DFT results

We ran LAK on r2SCAN geometries on a Ga atom (bonded to 4 O; 3.06 Å from the defect) at interstitial H (charge -1; as a hydroxyl; nearest metals Ga at 2.6 Å, In at 2.7 Å, In at 2.9 Å, In at 2.9 Å and Ga at 2.9 Å) in amorphous ternary oxide containing indium and gallium in a mole ratio of 1 to 1 (remark: such values missed their lab check; a learned potential made the glass; metals trap two of the electrons, and in HSE06 such forms are almost never as stable as charge +1) and found that its C_Q(⁷¹Ga) is -31.5 MHz.
When the Be–O complex (Be_Si–O_i) in 4H-silicon carbide (space group P63mc, hexagonal) (4H polytype, charge -2, on the Si site with 4 C at 1.89 to 1.90 Å, atom: Be with 1 O at 1.53 Å and 3 C at 1.86 to 1.87 Å, part of the defect) is calculated with HSE06 ΔSCF on r2SCAN geometries (remark: such values missed their lab check, which had only other elements), the ΔEB(Be 1s) relative to Be_Si (q = -2) is -0.08 eV.
We ran PBEsol on r2SCAN geometries on Va_N-mediated Cd_N diffusion in AlN2Ti (space group I41/amd, tetragonal) (an ordered alloy) (remark: not checked against measurements) and found that its solute–vacancy binding energy (positive = attractive) is 1.01 eV.
When the decomposition of *Ru(CH2CHCHCH2)(CO)3 to *Ru(CH2CHCHCH2)(CO)2 and *CO on NH-modified Ru(0001) (NH coverage 7.5 nm⁻²) (1.59 nm² cell) is calculated with harmonic transition-state theory on rev-vdW-DF2 (remark: this method missed its lab check on clean surfaces' barriers; the layer has a lower arrangement that the search missed; may be too fast, as any rise to the separated fragments isn't counted), the decadic logarithm of the reactive sticking coefficient at 300 °C in the absence of blocking by the layer is 0.0.
When interstitial Ca in amorphous TiO2 (Fermi level at mid-gap) is calculated with r²SCAN (remark: not checked against measurements; a learned potential made the glass), the preferred charge state is 2 e.
We ran DD-PBE0 on HSE06 geometries on Sb replacing Y in cubic yttrium oxide (charge -3, spin 1/2, on the Y site with 6 O at a mean 2.28 Å, about C2 symmetry, nucleus: Sb with 2 O at 2.15 to 2.16 Å, part of the defect and with the most spin) (remark: this charge is never the stable one; the isotropic part lacks core polarization) and found that its isotropic HFCC a_iso of antimony-121 is -430 MHz and its anisotropic ¹²¹Sb hyperfine constant b (A∥ = a + 2b) is 410 MHz.
When polar orthorhombic (Pca21) Hf0.5Zr0.5O2 with Ca on 3.12% of the cation sites and Ta on 6.25% of the cation sites (stress-free, one quasi-random Zr15Hf14Ta2CaO64 cell, uniform polarization reversal with the polar and spacer layers swapping roles) is calculated with r2SCAN+rVV10 (remark: this method missed its lab check; another path to the same state is lower; real films switch at far lower fields), the forward-switching intrinsic Ec, from the steepest gradient of the energy–polarization path is 15.2 MV/cm and the intrinsic switching field from the maximum slope of the energy path, backward is 13.9 MV/cm.
We ran DD-PBE0 on HSE06 geometries on the F–Ti complex (F_O–Ti_Hf) in m-hafnium oxide (charge -1, spin 1, on the O site with 3 Hf at a mean 2.08 Å, about C1 symmetry, nucleus: Hf with 7 O at 2.06 to 2.25 Å, 4.0 Å from the atom with the most spin) (remark: hardly checked against measurements for such a metal; the isotropic part lacks core polarization) and found that its isotropic hyperfine coupling constant of ¹⁷⁷Hf is 2.65 MHz and its dipolar ¹⁷⁷Hf hyperfine coupling constant T (A∥ = a_iso + 2T) is 0.21 MHz.
We ran optB88-vdW//rev-vdW-DF2 on HN(CH3)2/RuAl(110) with mixed Al/Ru termination (remark: the same calculation in rev-vdW-DF2 missed its lab check) and found that its E_ads (negative if bound) is -1.30 eV and its formation energy E_f with respect to gaseous CH4, NH3 and H2 is 0.58 eV.
When the reaction Al(CH3)2Cl* → Al(CH3)Cl* + CH3* on Al/Rh-terminated RhAl(110) precovered with 3.0 PF3 per nm² (1.01 nm² cell) is calculated with rev-vdW-DF2, the breaking Al-C bond distance at the TS is 3.21 angstrom, the TS imaginary mode frequency with a frozen slab (absolute value) is 60 cm-1, the total net Bader charge of the adsorbed species in the TS geometry is 0.18 e and the change in forward activation energy on including zero-point energy is -0.04 eV.
When outward diffusion of S at the ferromagnetic Ni(100) surface (1.8 S atoms/nm², from its most stable site 2.15 to 4.3 Å deep to that on the surface) is calculated with RPBE + harmonic transition-state theory on rescaled rev-vdW-DF2 geometries and vibrations (remark: not checked against measurements; a host atom moved far off its site; rough, as the saddle is mainly a motion of other atoms; the saddle leads to a state with a displaced host atom; almost no barrier, so only a formal rate), the log₁₀(k/s⁻¹) at 200 °C is 12.8, the log₁₀(k/s⁻¹) at 300 °C is 12.8 and the log₁₀(k/s⁻¹) at 400 °C is 12.9.
When an additional F atom in a-Ti47N33O20 (in one cell, at the most stable site, with nearby atoms Ti 2.07, Ti 2.15, Ti 2.17 Å away, without zero-point energy) is calculated with r²SCAN (remark: not checked against measurements; the glass itself settled at a site, which makes this unsure; a most stable site has a host atom moved to another place, and a lower one may have been missed; a learned potential made the glass), the energy of solution per solute atom at the most favorable site with respect to gas-phase F2 is -5.07 eV.
We ran r2SCAN-D4//ωB97X-D3(BJ) on the gas-phase dissociation CoCp(CO)(NMe3) → CoCp(CO) + NMe3 (remark: not checked against measurements; the double hybrid and the other functionals disagree; a ground state's spin is unsure) and found that its BDE(0 K) is 0.64 eV.
When Li solute in iridium oxide (IrO2) (space group P42/mnm, tetragonal) (rich limits set by the pure elements or spontaneous vacancies, ignoring other compounds) is calculated with PBEsol on r2SCAN geometries (remark: the same calculation in r2SCAN missed its lab check; this route is in doubt), the equilibrium activation energy for diffusion by the Ir vacancy mechanism, relative to its most stable site (Ir-rich limit) is 7.32 eV and the equilibrium activation energy Q for diffusion via Ir vacancies in the O-rich limit, measured from its lowest-energy site is 4.67 eV.
When Cl on Te's site next to Na on Cd's site in zinc-blende CdTe (space group F-43m) (charge 0, C3v symmetry, local vibrational mode: the 2nd highest of 2, 2-fold degenerate) is calculated with r²SCAN (remark: the cell may be too small; may lie within the host's longitudinal optical band), the mode kinetic energy fraction on the defect Na is 0.52, the fraction of the mode's kinetic energy on a Te atom 3.04 Å from the defect's Na atom (largest fraction among 3 such atoms) is 0.05, the fraction of the mode's kinetic energy on a Te atom 3.04 Å from the defect's Na atom (2nd largest fraction among 3 such atoms) is 0.05, the squared amplitude of the normalised mass-weighted eigenvector on a Te atom 3.04 Å from the defect Na, 3rd largest of 3 such values is 0.05, the kinetic energy fraction of the mode localized on a Cd neighbor at 2.89 Å from the defect Cl is 0.03 and the kinetic energy fraction of the mode localized on a Cd neighbor at 2.88 Å from the defect Cl is 0.03.
When a shorted capacitor of wurtzite Al0.67Sc0.33N (0001) between Mo(110) electrodes (8 cation planes thick, ordered alloy with zigzag chains of the rarer cation, bcc Mo strained to fit the film, single domain, with Mg in place of all the outermost cations at its top interface, polarized away from the top interface, at the interface that the polarization points toward) is calculated with r2SCAN+rVV10 (remark: not checked against measurements), the height of the first electrode layer above the film's outermost cations is 2.58 angstrom, the corrugation of the electrode plane nearest the film is 0.42 angstrom, the areal Bader charge density of the nearer half of the electrode is -3.15 e/nm², the avg. Bader charge, outermost film N is -2.22 e and the maximum protrusion of film nitrogen beyond the film's outermost cations is -0.33 angstrom.